RPBE gives O diffusion along the Σ19 (331)[1-10] symmetric tilt grain boundary in fcc Cu (remark: the same calculation in r2SCAN missed its lab check) a Q along [1$\bar{1}$0] (formation + migration) of 0.14 eV, a Q along [11$\bar{6}$] (formation + migration) of 1.01 eV, a minimum activation energy over directions, referenced to bulk diffusion of -0.33 eV and an activation energy of the triple product sδD_gb minus that of bulk diffusion (easiest direction) of -1.22 eV. DFT-PBEsol predicts that In diffusion in bulk hcp Ru (remark: the same calculation in r2SCAN missed its lab check) has a total activation energy for diffusion of 5.04 eV. RPBE predicts that P diffusion in bulk fcc Ir (remark: the same calculation in r2SCAN missed its lab check) has a total activation energy for diffusion of 2.06 eV. DFT-r2SCAN gives Al hopping along the coincidence-site interface of Cu(111) with Si-terminated cubic 3C-SiC(111) (coincidence-site match of 13:9 surface cells, θ = 13.9°, SiC strain -1.4%, -1.4%) (remark: this method missed its lab check; an idealized interface) a Q along [$\bar{1}$01] (formation + migration) of 1.73 eV, a Q along [1$\bar{2}$1] (formation + migration) of 1.73 eV, a minimum activation energy over directions, referenced to bulk diffusion of -0.15 eV and an activation energy of the triple product sδD_gb minus that of bulk diffusion (easiest direction) of -0.12 eV. DFT-PBEsol gives Sn diffusion along the Cu(111)/N-terminated TiN(111) coincidence interface (coincidence-site match of 4:3 surface cells, θ = 30°, TiN strain -2.4%, -2.4%) (remark: the same calculation in r2SCAN missed its lab check; an idealized interface) a Q along [$\bar{1}$01] (formation + migration) of 1.25 eV, a Q along [1$\bar{2}$1] (formation + migration) of 1.25 eV, a minimum activation energy over directions, referenced to bulk diffusion of -0.53 eV and an activation energy of the triple product sδD_gb minus that of bulk diffusion (easiest direction) of -0.51 eV. DFT-r2SCAN predicts that Co migration along the Σ5 (310)[001] symmetric tilt grain boundary in fcc Rh (remark: this method missed its lab check; may depend on the cell's width) has a Q along [001] (formation + migration) of 1.90 eV, a Q along [1$\bar{3}$0] (formation + migration) of 1.49 eV, a minimum activation energy over directions, referenced to bulk diffusion of -1.95 eV and an activation energy of the triple product sδD_gb minus that of bulk diffusion (easiest direction) of -2.08 eV. RPBE predicts that B diffusion along the Σ13 (431)[-111] symmetric tilt grain boundary in bcc W (remark: the same calculation in r2SCAN missed its lab check) has a Q along [$\bar{1}$11] (formation + migration) of 0.90 eV, a Q along [2$\bar{5}$7] (formation + migration) of 2.90 eV, a minimum activation energy over directions, referenced to bulk diffusion of -0.67 eV and an activation energy of the triple product sδD_gb minus that of bulk diffusion (easiest direction) of -3.66 eV. RPBE predicts that interphase-boundary diffusion of Sc along coincidence-matched Rh(111)/Al-terminated α-Al$_2$O$_3$(0001) (coincidence-site match of 3:1 surface cells, θ = 30°, Al$_2$O$_3$ strain -2.2%, -2.2%) (remark: the same calculation in r2SCAN missed its lab check; an idealized interface; the cell's two interfaces act on each other across the thin layer) has a Q along [$\bar{1}$01] (formation + migration) of 2.28 eV, a Q along [1$\bar{2}$1] (formation + migration) of 2.28 eV, a minimum activation energy over directions, referenced to bulk diffusion of -0.96 eV and an activation energy of the triple product sδD_gb minus that of bulk diffusion (easiest direction) of -2.32 eV.